Computed values

At the DFT-PBEsol level, Y2Ir2Cd (Immm) shows a softest optical mode frequency at q = 0 (negative if unstable) of 80.65 cm^-1, an electron-phonon mass enhancement parameter λ of 0.882 and a mean free path of electrons at 300 K of 4.691 nm.

According to MACE-MPA-0 (machine-learned potential), Ti4PAsBiSb (P2/m) ((001) biaxial strain, ε = +1.5%) has a softest optical mode frequency at q = 0 (negative if unstable) of 58.40 cm^-1.

According to DFT-PBEsol, Ta2TiAl9 (Fmmm) has a softest optical mode frequency at q = 0 (negative if unstable) of 100.7 cm^-1, an electron-phonon mass enhancement parameter λ of 0.135 and a mean free path of electrons at 300 K of 16.59 nm.

According to PET-OMAD-S (machine-learned potential), SnHf2SiO8 (Cmmm) has a softest optical mode frequency at q = 0 (negative if unstable) of 74.68 cm^-1, a mean phonon thermal conductivity κph at a temperature of 300 K of 16.09 W m⁻¹ K⁻¹ and a directionally averaged lattice thermal conductivity at 300 K without isotope scattering of 16.26 W m⁻¹ K⁻¹.